{"compound": "BaSrMgMoO₆", "space_group": "F-43m", "system": "gap: HSE06, wavelength: 248, period: 100, width: 30, height: 150", "method": "Meep, on PBEsol with the gap of HSE06", "wire-grid extinction ratio (ER) at λ = 248 nm [dB]": 39.4, "wire-grid polarizer transmittance at 248 nm [%]": 43}
{"compound": "wurtzite magnesium telluride", "method": "r²SCAN", "high-frequency dielectric constant": 4.95, "frequency of the lowest-lying optic mode at the zone centre [cm-1]": 42, "highest optical phonon frequency for q → 0 including the nonanalytic term [cm-1]": 288}